Computed values

crystal & system & theory & remark & cross section at the 1st of 2 maxima in the O K-edge NEXAFS spectrum [Mb] & absolute height of the 2nd of 2 peaks in the oxygen K-edge absorption spectrum [Mb] \\
\hline
low-density a-InGaZnO4 model with ρ = 4.75 g·cm⁻³ & O atom (neighbours Ga at 1.87 Å (which has 4 O), Ga at 1.89 Å (4 O), In at 2.13 Å (5 O)), defect-free cell from quench 6, reconstructed into a lower-energy geometry, 1 eV spectral smearing, energy scale anchored to the experimental peak of ZnO & r²SCAN with half a core hole & not checked against measurements; a learned potential made the glass & 1.29 & 0.91 \\